Computed values

Compound	Symmetry	Case	Method	Remark	Result
amorphous InGaZnO4 (cooled at 3 K/ps)	-	Zn atom (bonded to 4 O at 1.99 to 2.14 Å), defect-free, quenched sample 2	r²SCAN	such values missed their lab check; a learned potential made the glass	C_Q(⁶⁷Zn) -6.8 MHz; quadrupolar asymmetry 0.69
clean W(110)	-	reaction Ru(chd)(CO)3 → C9H7O3Ru* + H* (by C-H scission; Ru(chd)(CO)3 = tricarbonyl(1,3-cyclohexadiene)ruthenium), cell footprint 1.13 nm², gas pressure set to 10 Pa	transition-state theory on rev-vdW-DF2//r²SCAN+rVV10	this method missed its lab check on sticking probabilities; with estimated vibrations	log10[k(250 °C)/s⁻¹] for the adsorbed precursor state reacting -2.1
LaScO3 perovskite	-	(111) film at 0% biaxial strain, space group Pnma, pseudocubic axes a ≤ b ≤ c	GGA-PBEsol	the same calculation in PBEsol on the r2SCAN+rVV10 structure missed its lab check; functionals give different space groups	ε_∞ along a 4.97; ε_∞ (E ∥ b) 5.13; optical permittivity ε_∞ along c 5.13
amorphous In-Ga-Zn oxide (In:Ga:Zn = 1:4:1)	-	O atom (bonded to 3 Ga and 1 Zn; 3.11 Å from the defect) at an O vacancy holding one H (charge -1; as H on metal; the missing O was bonded to 1 In and 2 Ga; nearest metals Ga at 1.7 Å, In at 1.8 Å, Ga at 2.3 Å, Ga at 3.2 Å and Ga at 3.3 Å)	HSE06 on r²SCAN geometries	such values missed their lab check; a learned potential made the glass; metals trap two of the electrons, and in HSE06 such forms are almost never as stable as charge +1	¹⁷O NMR quadrupolar coupling parameter C_Q 2.58 MHz
gas-phase reaction MgF → Mg + F	-	-	PBE0-D3(BJ)	-	length of the Mg-F bond to the dissociating ligand before dissociation 1.766 Å; total Wiberg-Mayer bond index to the leaving ligand 0.20; compliance-based force constant of the bond that breaks 303 N/m; QTAIM charge of the leaving ligand in the reactant -0.92 e; D_e to unrelaxed fragments 430 kJ mol⁻¹
ZrO2	P42/nmc	interstitial Co	DD-RSH-CAM	a lower state may be missing; a further charge may be stable; the carriers may be the host's own; a charge may not be stable; this method missed its lab check	highest stable charge q 7 e
an isolated pair of neutral Te and Re atoms	-	lowest electronic state found, spin-unrestricted	scalar-relativistic r²SCAN	-	2M_S at R = 1.1 Å 1; 2M_S at R = 1.2 Å 1; 2M_S at R = 1.3 Å 1; 2M_S at R = 1.4 Å 1; 2M_S at R = 1.5 Å 1; 2M_S at R = 1.6 Å 1
4H-SiC	#186	complex formed by O on the C site and P on the Si site, 4H polytype, charge +1, Cs symmetry, atom: the defect's O, with 3 Si as neighbours	PBEsol at r²SCAN's lattice	-	highest single-atom vibrational wavenumber with all other atoms frozen 541 cm⁻¹
gaseous Sn(O)H	-	name: hydridooxotin	binary-encounter-Bethe (BEB) theory on Hartree-Fock orbitals with an ωB97M-V threshold	not checked against measurements; its ionization threshold is unsure	incident electron energy at maximum ionization cross section 64 eV
slab of Ge(110) whose top-layer atoms are each capped with one H	-	etch step (*Ge)(*GeH)GeF2 + F2(g) → (*Ge)GeF3 + *GeHF (F2 breaking the Ge-Ge chain bond; once the site has reacted with 1 HF), in-plane cell area of 1.36 nm²	HSE06-D3(BJ)//r²SCAN+rVV10	not checked against measurements	energy of the product state with respect to the non-interacting reactants -5.71 eV; reaction energy ΔE at the best site identified (product minus isolated reactants) -5.96 eV
fragmentation of adsorbed CH2OH into CH2 and OH adspecies on Al-terminated RuAl(100)	-	-	rev-vdW-DF2	-	r(C···O) of the scissile bond in the transition structure 2.31 Å; magnitude of the TS imaginary frequency with the slab atoms held fixed 204 cm⁻¹; Bader charge on the adsorbate in the transition state (net) -1.41 e; zero-point energy contribution to the forward activation barrier -0.13 eV
an O vacancy in amorphous In2O3	-	180-atom sample no. 3	DD-PBE0	a learned potential made the glass; not checked against measurements	long-range migration enthalpy E_m from the ground-state site, q = +2 1.15 eV
diamond cubic Si	Fd-3m	Au on Si's site next to interstitial H, charge +1, spin 1/2, about C1 symmetry, nucleus: Si with 3 Si at 2.33 to 2.36 Å and 1 Au at 2.49 Å, with the most spin	HSE	the isotropic part lacks core polarization	²⁹Si Fermi contact term -103 MHz; axial component b of the ²⁹Si hyperfine tensor (A∥ = a + 2b) -33.5 MHz
polar Pca2₁ HfO2 containing Ca on 3.12% of cation sites together with compensating O-site vacancies on 1.56% of O sites	-	(111) thin film, in-plane biaxial strain -3%, one Hf31CaO63 quasirandom supercell, homogeneous ferroelectric switching along the Pbcm path in which O²⁻ penetrates the cation planes	LDA	the same calculation in r2SCAN+rVV10 missed its lab check; real films switch at far lower fields	intrinsic coercive field for forward switching, from the steepest slope of the energy path 17.4 MV/cm; E_c,int from the path's maximum slope, backward direction 22.1 MV/cm
single Au adatom on a defect-free, free-standing h-BN monolayer	-	-	RPBE on r²SCAN+rVV10 geometries	the same calculation in r2SCAN+rVV10 missed its lab check	binding energy at the most stable site, relative to the free atom (positive = bound) -0.19 eV; energy at the top of the pass-through barrier, relative to the atom far from the sheet 7.87 eV
Bi2Pd5	#12	r2SCAN-relaxed structure, b < c < a	PBEsol + Boltzmann transport with a constant relaxation time	the same calculation in r2SCAN missed its lab check on Hall coefficients for a constant mean free path	295 K ordinary Hall coeff. (low field, avg. over directions, − for electrons, + for holes) 0.772 ×10⁻¹⁰ m³/C